Task: estimate the DFT-PBEsol result for orthorhombic LaYScGaC (Pmmm) (3:3 superlattice).
Answer: average distance from La to its 2 nearest neighbors 2.559 angstrom